{"formula": "scheelite SrWO4", "xc": "evGW@r2SCAN", "calculated widest band gap in the vicinity of the Fermi level [eV]": 7.776, "calculated ε(lowest unoccupied) − ε(highest occupied) [eV]": 7.776}
{"formula": "CsRhSe2", "sg": "R3m", "case": "(11-20) surface, film thickness 7.8 Å", "xc": "MS-PBEl", "calculated E_gap [eV]": 0.73}
{"formula": "HfAuAl", "sg": "P31m", "case": "Al_Hf[0] defect, 27-atom cell, μ_i = μ_i(pure element)", "xc": "PET-MAD-S 1.6 (machine-learned potential)", "energy of formation [eV]": 0.95}
{"formula": "SrCu2Si2", "sg": "I4/mmm", "experimental value": "a = 4.2, c = 10 Å (ThCr2Si2 type)", "xc": "r²SCAN", "length of lattice vector a [Å]": 4.169, "cell parameter along the c axis [Å]": 9.920, "density ρ [g/cc]": 5.217, "mean nearest-neighbor separation [Å]": 2.582, "minimum nearest-neighbour distance [Å]": 2.429}